{"formula": "YHf3N4", "sg": "R-3m", "case": "(01-18) surface", "xc": "PBEsol", "surface energy σ [J m⁻²]": 1.58}
{"formula": "spinel cobalt manganite", "xc": "HSE06", "atomic volume [Å³ per atom]": 10.8}
{"formula": "nitrous oxide (N2O)", "sg": "#62", "xc": "HSE06", "computed lowest direct bandgap [eV]": 7.59}
{"formula": "CsSrHg4", "sg": "#191", "xc": "isotropic Eliashberg theory in PBEsol", "superconducting T_c within the isotropic approximation to Eliashberg theory [K]": 0.5}